{"formula": "tetragonal Fe6GaAl", "sg": "P4/mmm", "xc": "PBEsol+SOC", "density of states N(E) averaged over approximately E_F ± 0.4 eV [states/eV per atom]": 0.699, "maximum site-projected spin moment [Bohr magnetons]": 2.349, "maximum absolute local orbital moment [Bohr magnetons]": 0.064}
{"formula": "tetragonal Mg14AgIn", "sg": "P4/mmm", "case": "N_{i}⁰ defect, 32-atom supercell", "xc": "HSE06", "density of states N(E) averaged over approximately E_F ± 0.4 eV [states/eV per atom]": 0.352}
{"formula": "tetragonal YCu6Ge2", "sg": "P4/mmm", "case": "H_{i}⁰ defect, 36-atom supercell", "xc": "r²SCAN+rVV10", "density of states N(E) averaged over approximately E_F ± 0.4 eV [states/eV per atom]": 0.285}
{"formula": "trigonal Y2Pt4InGa", "sg": "P-3m1", "case": "Zn_{Pt} defect (next to 3 Ga, 4 Pt and 4 Y), 25% Zn doping", "xc": "r²SCAN+SOC", "density of states N(E) averaged over approximately E_F ± 0.4 eV [states/eV per atom]": 0.397}
{"formula": "Sc2HfGa5", "sg": "I4mm", "case": "neutral Sc vacancy, 64-atom cell", "xc": "r²SCAN+SOC", "density of states N(E) averaged over approximately E_F ± 0.4 eV [states/eV per atom]": 0.434}
{"formula": "hexagonal Ni2Ge", "sg": "P63/mmc", "case": "Ga_{Ni} defect (11-fold site), 1/24 substitution", "xc": "r²SCAN", "density of states N(E) averaged over approximately E_F ± 0.4 eV [states/eV per atom]": 0.524}
{"formula": "monoclinic Ba3Zn2Sn2Pb2", "sg": "Cm", "xc": "r²SCAN", "density of states N(E) averaged over approximately E_F ± 0.4 eV [states/eV per atom]": 0.280, "E_mix (ref. Ba3Zn2Sn4 and Ba3Zn2Pb4, both C2/m) [meV per atom]": 5.741}
{"formula": "Hf4Se5Te3", "sg": "P3m1", "xc": "LDA", "remark": "doubtful: the average over energy may be far from the value at the Fermi level itself, and can even change the other way", "density of states N(E) averaged over approximately E_F ± 0.4 eV [states/eV per atom]": 0.235}
{"formula": "cubic Ti2FeIr", "sg": "Fm-3m", "case": "Ru_{Fe} defect, 1/8 substitution", "xc": "MGGAC", "density of states N(E) averaged over approximately E_F ± 0.4 eV [states/eV per atom]": 0.485, "spin polarization ratio near the Fermi energy [%]": 45.90, "total spin magnetic moment of the cell [Bohr magnetons]": 6.786, "maximum site-projected spin moment [Bohr magnetons]": 2.041}
{"formula": "orthorhombic FeIr2Rh", "sg": "Pmm2", "case": "V_{Ir}⁰ defect (next to 2 Fe, 6 Ir and 4 Rh), 32-atom supercell", "xc": "PBEsol", "remark": "not the ground state", "density of states N(E) averaged over approximately E_F ± 0.4 eV [states/eV per atom]": 1.144, "spin polarization ratio near the Fermi energy [%]": -4.94, "total spin magnetic moment of the cell [Bohr magnetons]": 19.9, "maximum site-projected spin moment [Bohr magnetons]": 2.655}
{"formula": "Pd2CuSn", "sg": "Pmmm", "xc": "optB86b-vdW", "density of states N(E) averaged over approximately E_F ± 0.4 eV [states/eV per atom]": 0.464}
{"formula": "tetragonal TaMnIrRh", "sg": "I-4m2", "case": "Ir_{Mn}⁰ defect, 32-atom supercell", "xc": "PBEsol", "density of states N(E) averaged over approximately E_F ± 0.4 eV [states/eV per atom]": 0.825, "spin polarization ratio near the Fermi energy [%]": 1.95, "total spin magnetic moment of the cell [Bohr magnetons]": 1.53, "maximum site-projected spin moment [Bohr magnetons]": 3.160}